DFT results

Task: estimate the HISS result for a-SiO2/a-InGaZnO4 interface with a nearby oxygen vacancy (0.7 Å into the amorphous InGaZnO4 from interface 2, at a site bonded to 1 In + 1 Si + 1 Zn, Fermi level at the VBM of amorphous InGaZnO4, against O2 molecules) (remark: one site in one model; not checked against measurements).
Answer: E_f (q = +1) 1.69 eV and E_f (q = 0) 5.38 eV

Q: What does optB86b-vdW on r2SCAN geometries give for Co migration by the vacancy mechanism in TaC in Fm-3m (on Ta's site, paired with a vacancy of Ta) (remark: the same calculation in r2SCAN missed its lab check)?
A: The activation energy for diffusion with a frozen-in vacancy concentration is 4.10 eV.

Q: What does transition-state theory on optB88-vdW//r2SCAN+rVV10 give for the reaction [C5H7O2]* + Mo(C6H6)2 → [C5H7O2]Mo(C6H6)* + C6H6 at a full inhibitor layer of acetylacetone (enol) (bound by Hacac → C5H7O2* + ½ H2; 2.7 per nm²) on clean W(110) (1.48 nm² cell, gas at 10 Pa) (remark: not checked against measurements; a spectator ligand has slipped on or left its metal; a structure isn't fully relaxed; from a constrained structure, not a true saddle; with estimated vibrations)?
A: The log10 of the net rate per site in s⁻¹ at 150 °C, ignoring competing reactions is -15.8, the log10 of the net rate per site in s⁻¹ at 250 °C, ignoring competing reactions is -13.1 and the log10 of the net rate per site in s⁻¹ at 350 °C, ignoring competing reactions is -11.2.

Task: estimate the r²SCAN result for volume diffusion of Pt in fcc Cu (remark: this method missed its lab check).
Answer: migration barrier of the Pt_Cu–V_Cu complex 1.19 eV

Q: What does LAK ΔSCF on r2SCAN geometries give for the mean line of the regular Ti atoms inside the electrode in a stack of monoclinic HfO2(001) between TiN(111) electrodes (remark: one small model of the interface)?
A: The Ti 2p3/2 core-electron binding energy (CEBE) from the Fermi level, with one-line calibration to experiment is 455.08 eV.

Q: What does ωB97M-V//PBE0-D3(BJ) give for gaseous MoOF?
A: The ground-state multiplicity is 4.

Q: What does GGA-PBEsol give for a 3-atom Co cluster on θ-TaN(0001) terminated by one monolayer of NH in the next N positions (lowest heaped or upright form) (remark: an idealized termination)?
A: The shortest Co-Co bond length in the cluster is 2.19 Å, the nearest-neighbour distance to surface N is 1.90 Å, the q_B(cluster) is 0.76 e, the Hirshfeld-partitioned net spin moment on the supported cluster is 5.5 μB and the E_adh, frozen free-cluster reference (positive = bound) is 4.98 eV.

Task: estimate the PBE0-D3(BJ)/SMD//B3LYP-D4 result for Ge–H bond cleavage in the germanium cluster model GeH(GeH3)2-H by OH⁻ in aqueous solution (3 further explicit waters, etchant at 1 mol/L, direct path with no adduct) (remark: this method missed its lab check; rough, as its top isn't a saddle; ωB97M-V's barriers for Ge and SiGe are far above those from measured etch rates).
Answer: free energy of activation ΔG_act (25 °C, max. rise from reactants or any prior minimum) 125.1 kJ mol⁻¹ and common logarithm of the transition-state theory (TST) rate per bond per second in 1 molar etchant at 25 °C -9.1

Task: estimate the r2SCAN+rVV10//rev-vdW-DF2 result for Ni(PF3)4 on Ni/Si-terminated NiSi(111) (remark: the same calculation in rev-vdW-DF2 missed its lab check).
Answer: energy of adsorption (negative = exothermic) -0.63 eV and E_form using solid Ni and HF, PH3 and H2 gases as references -8.86 eV

Q: What does HSE06 on r2SCAN geometries give for a Zn atom (bonded to 5 O at 1.93 to 2.26 Å) in amorphous InGaZnO4 of low density (5.53 g/cm³) (defect-free, quenched sample 5) (remark: such values missed their lab check; a learned potential made the glass)?
A: The ⁶⁷Zn quadrupole coupling constant (C_Q) is 25.0 MHz.

Q: What does r²SCAN give for an In atom (bonded to 5 O at 2.04 to 2.27 Å) in a-In-Zn-O (cation ratio In:Zn = 5:1) (defect-free, quenched sample 1) (remark: such values missed their lab check, which had only other elements; a learned potential made the glass)?
A: The ¹¹⁵In C_Q is 276 MHz and the asymmetry η_Q of the quadrupole coupling tensor is 0.36.

Task: estimate the RPBE result for a lone Al adatom at a B-type step edge on the Al(111) surface.
Answer: ΔE(terrace → step foot) -0.593 eV

Task: estimate the r2SCAN molecular dynamics result for the recoil ejection of O from the surface of bare monoclinic HfO2(-111) (kick along the outward normal to the O atom, which has 2 O-Hf bonds to the surface and is outermost, 1.31 nm² cell at 0 K) (remark: not checked against measurements).
Answer: estimated outward kinetic energy E_k retained by the oxygen atom after ejection by a recoil of 10.97 eV 0.33 eV and estimated outward kinetic energy E_k retained by the oxygen atom after ejection by a recoil of 14.09 eV 3.71 eV

Q: What does binary-encounter-Bethe (BEB) theory on Hartree-Fock orbitals with an ωB97M-V threshold give for gaseous AlH (name: aluminium monohydride) (remark: not checked against measurements)?
A: The σ_ion (total, electron impact, 10 eV) is 0.732 Å², the σ_ion (total, electron impact, 12 eV) is 1.46 Å², the σ_ion (total, electron impact, 15 eV) is 2.42 Å², the σ_ion (total, electron impact, 20 eV) is 3.67 Å², the σ_ion (total, electron impact, 30 eV) is 4.72 Å² and the σ_ion (total, electron impact, 50 eV) is 4.90 Å².

Q: What does r2SCAN+rVV10 on rescaled r2SCAN geometries give for interstitial H in Hf in P63/mmc (under 1 bar of H2, if no compound forms) (remark: beyond the dilute limit, so only a formal value)?
A: The common logarithm of the equilibrium H-to-host atom ratio in solid solution at 100 °C is 2.7, the common logarithm of the equilibrium H-to-host atom ratio in solid solution at 400 °C is 0.2 and the common logarithm of the equilibrium H-to-host atom ratio in solid solution at 800 °C is -1.0.

Task: estimate the r2SCAN-D4//ωB97X-D3(BJ) result for the gas-phase DEA channel SiH2(py) + e⁻ → H⁻ + SiH(py) (py: pyridine) (remark: not checked against measurements).
Answer: thermodynamic threshold (T = 0 K) 2.18 eV

Q: What does binary-encounter-Bethe (BEB) theory on Hartree-Fock orbitals with an ωB97M-V threshold give for gaseous pyridazine (remark: not checked against measurements)?
A: The E(σ_max) for electron-impact ionization is 80 eV.

Q: What does transition-state theory on r2SCAN+rVV10 give for one H2O molecule in fluorinated silica glass (SiOF) at 7 at.% F (simulated as Si36F8O68) (at one cell's bottleneck, in a ring of 10 Si and 10 O atoms, centred 2.37 Å from the nearest atom of the undisturbed glass, closest contact H to F 1.80 Å) (remark: not checked against measurements; the glass is a bond-switching model; uncertain by an order of magnitude or more; a real film may be far more permeable)?
A: The log10 P at 200 °C for that cell (dilute-gas permeability P in mol/(m·s·Pa)) is -13.0, the log10 P at 400 °C for that cell (dilute-gas permeability P in mol/(m·s·Pa)) is -13.3 and the log10 P at 900 °C for that cell (dilute-gas permeability P in mol/(m·s·Pa)) is -13.4.

Task: estimate the r2SCAN+rVV10 result for the band of the bend of CH bonded to C and Si (the highest in wavenumber of 3 such; one mode per cell) at the reacting site after the step C2H2(g) → C2H2* (at the two atoms of one dimer (bare Si and bare Si)) on Si(001)-(2×1) slab with the remaining surface sites passivated by hydrogen (2.4 nm² cell) (remark: not checked against measurements; this method's intensities are noisy on Si and Ge, and weak ones by twofold or more; the product may have lower forms).
Answer: IR intensity per cell with the field normal to the surface 0.2 km/mol

Q: What does r²SCAN give for an In atom (bonded to 5 O; 3.57 Å from the defect) at interstitial H (charge -1; as a hydroxyl; nearest metals In at 2.6 Å, Zn at 2.6 Å, In at 2.7 Å, In at 2.8 Å and Zn at 2.9 Å) in a-In–Ga–Zn–O with cation ratio In:Ga:Zn = 10:1:1 (remark: not checked against measurements; a learned potential made the glass; it may ionize in a larger cell; metals trap two of the electrons, and in HSE06 such forms are almost never as stable as charge +1; without the cell's charged background, about 0.2 eV higher per unit of positive charge; with the core hole its sign may differ)?
A: The ΔE_B(In 1s, initial state) with respect to the pristine-film In average is 0.03 eV and the In 1s binding energy shift in the initial-state approximation, relative to the same atom without the defect is 0.04 eV.

Q: What does rev-vdW-DF2 give for the reaction H2* → 2 H* on Ru(0001) precovered with 1.9 dmpd per nm² (1.59 nm² cell, dmpd: 2,4-dimethylpentadienyl) (remark: not checked against measurements; an adsorbed state may be short-lived)?
A: The reaction energy at infinite separation of the adsorbed species is -0.72 eV.

Q: What does LAK on r2SCAN geometries give for a Ga atom (with a share of the trapped electrons; neighbours O at 1.88, 1.92 and 1.94 Å; nearest metal Ga at 2.41 Å; 3.23 Å from the defect) at interstitial H (charge -1; as a hydroxyl; nearest metals Ga at 2.3 Å, Ga at 2.4 Å, Ga at 2.4 Å, Ga at 2.9 Å and Ga at 3.0 Å) in amorphous Ga-Zn oxide (Ga:Zn = 5:1) (remark: such values missed their lab check; a learned potential made the glass; metals trap two of the electrons, and in HSE06 such forms are almost never as stable as charge +1; the sign means little, as η is near 1)?
A: The quadrupole interaction constant C_Q of the ⁷¹Ga nucleus is 34.6 MHz and the asymmetry η_Q of the quadrupole coupling tensor is 0.98.

Task: estimate the rev-vdW-DF2 result for a coherent epitaxial Ru layer on a one-monolayer-thick WS2 sheet (remark: the same calculation in r2SCAN+rVV10 missed its lab check on wetting).
Answer: incremental formation energy per atom of layer 1 vs. unstrained bulk metal (negative values indicate wetting) 2.79 eV, energy change per atom on transferring metal from its unstrained bulk to monolayer 2 0.84 eV, energy change per atom on transferring metal from its unstrained bulk to monolayer 3 0.67 eV, formation energy of the first monolayer per unit area, from the bulk metal and the bare substrate 5.12 J/m2 and per-atom atomization energy of the first adsorbed monolayer, to free atoms and the bare substrate 4.37 eV

Q: What does r2SCAN on r2SCAN+rVV10 geometries give for the reaction Si-N + H2O → Si-OH + H-N of one molecule with one Si-N bond in amorphous SiOCN (hydrogen content 11 at.%, cell composition Si40O40N18C10H14) (lowest found in a search over such bonds) (remark: barely checked against measurements; the glass is a bond-switching model; probably about 0.2 eV too low, to judge by coupled cluster on molecules; the attacked bond doesn't fully break)?
A: The ΔE‡ (relative to the separated gas molecule and glass) is 0.33 eV.

Task: estimate the HSE result for a near-interface N dangling bond back-bonded to three Ga atoms in Al2SiO5/GaN(0001) (1.1 Å into the GaN from interface 2, the N face, (000-1), of GaN against Al2SiO5, total charge 0, reaction: N• + H2 → N-H + H) (remark: one path at one site in one model; the released atom ends up bonded, not free; not checked against measurements).
Answer: ΔE_FS vs. DB⁰ + H2(g) -0.22 eV and reaction energy referenced to isolated reactants, with the products fully separated -0.32 eV

Q: What does PBE0-D3(BJ)//ωB97X-D3(BJ) give for the gas-phase ion-pair dissociation e⁻ + GeCl3Br → GeCl3⁺ + Br⁻ + e⁻ (remark: not checked against measurements)?
A: The thermodynamic threshold (T = 0 K) is 8.42 eV.

Q: What does harmonic transition-state theory on r2SCAN+rVV10//rev-vdW-DF2 give for the reaction H2* → 2 H* on Mo(110) precovered with 1.1 PhEt per nm² (1.75 nm² cell, PhEt: ethylbenzene) (remark: the same calculation in rev-vdW-DF2 missed its lab check on clean surfaces' barriers)?
A: The log10 of the reverse reaction rate per site in s⁻¹ at unit coverages and 300 °C is 3.7 and the log10 of the probability of reaction per impinging gas molecule at 300 °C, provided the layer does not block it is 0.0.

Q: What does r2SCAN-D4//ωB97X-D3(BJ) give for gaseous Mo(CO)6 (name: hexacarbonylmolybdenum) (remark: not checked against measurements)?
A: The adiabatic electron affinity E_ea is 0.82 eV and the vertical detachment energy (VDE) of the anion is 1.65 eV.

Task: estimate the rev-vdW-DF2 with spin-orbit coupling result for an anti-aligned PtSe2 bilayer in the AbC AcB registry (sites lettered from the bottom, anions in capitals, doped by two symmetric gates, carriers at 300 K, atoms held fixed) (remark: not checked against measurements).
Answer: carrier density in layer 1 from the bottom normalized to the total of 3×10¹³ holes/cm² 0.53, carrier density in layer 2 from the bottom normalized to the total of 3×10¹³ holes/cm² 0.47, carrier density in layer 1 from the bottom normalized to the total of 1×10¹³ holes/cm² 0.54, carrier density in layer 2 from the bottom normalized to the total of 1×10¹³ holes/cm² 0.46, carrier density in layer 1 from the bottom normalized to the total of 0.3×10¹³ holes/cm² 0.54 and carrier density in layer 2 from the bottom normalized to the total of 0.3×10¹³ holes/cm² 0.46

Q: What does transition-state theory on ωB97M-V//r2SCAN+rVV10 give for the reaction C6H5S* + H* → PhSH at a full inhibitor layer of benzenethiol (bound by PhSH + OH* → C6H5S* + H2O; 2.7 per nm²) on a-Al2O3 (7.2 OH/nm²) (1.11 nm² cell) (remark: r2SCAN+rVV10 missed its lab check on layers' densities and losses; one patch of a glass that a learned potential made; other bonds change too; the reference surface relaxed to a lower form; the slab has a lower form)?
A: The −k_B d ln k_des/d(1/T) of the gaseous product at 250 °C is 0.76 eV and the log10[k_des(product) (s⁻¹)] at 250 °C is 10.1.

Q: What does r2SCAN-D4//ωB97X-D3(BJ) give for the gas-phase dissociative electron attachment e⁻ + Hf(OMe)4(CO) → Hf(OMe)4⁻ + CO (remark: not checked against measurements)?
A: The thermodynamic threshold (T = 0 K) is 0.73 eV.

Q: What does r2SCAN-D4/SMD//B3LYP-D4 give for the cleavage of the Ge-O bond in the Ge model cluster Ge(GeH3)3-OH by aqueous HF (3 further explicit waters, etchant at 1 mol/L, direct path with no adduct) (remark: this method missed its lab check)?
A: The ΔG(separated reactants → reactant complex) at 25 °C is 9.9 kJ mol⁻¹, the free-energy barrier from the separated reactants at 25 °C for forming Ge–F and breaking Ge–O with 4 H transfers is 65.4 kJ mol⁻¹ and the G_rel of the product complex (25 °C, reference: infinitely separated reactants) is 12.6 kJ mol⁻¹.